| compound | space group | system | functional | remark | result |
|---|---|---|---|---|---|
| Bi₃TeSe₃ | #11 | - | PBEsol | - | incompressibility 37 GPa |
| Ca₃Ni₄Si₄ | #217 | neutral Si monovacancy (V_{Si}), 33-atom cell, chemical potentials of the pure elements | LDA | doubtful: it includes the strain energy of another functional's geometry | formation energy E_f 1.80 eV |
| Pd₂NiSb₆ (101̄0) surface | #162 | d_slab = 22.9 Å | BEEF-vdW | doubtful: it includes the strain energy of another functional's geometry | surface energy 0.65 J m-2 |
| LaNi₂Ag₃ | #191 | Mn substitutional on Ni (Mn_{Ni}), 1 out of 12 | r2SCAN | - | a 5.410 angstrom; c-axis length 4.345 angstrom; mean distance between the dopant and its 6 nearest neighbours 2.756 angstrom; per-atom volume change ΔV/V0 1.349 % |
| PtPd₂Ag₆ (100) surface | #12 | d_slab = 12.7 Å | r2SCAN | - | surface energy 1.31 J m-2 |
| Rb2MnF5 | P4/mmm | neutral H interstitial, 32-atom cell, from the pure elements | r2SCAN | - | formation energy E_f 0.58 eV |
| GaAl₄As₃Sb₂ (100) surface | #119 | d_slab = 4.2 Å | PBEsol | - | E_vac − E_CBM 3.89 eV |
| CuInSiO₄ | #74 | Al substitutional on Si (Al_{Si}), 1 out of 6 | SevenNet-0 (machine-learned potential) | - | substitutional energy -0.06 eV |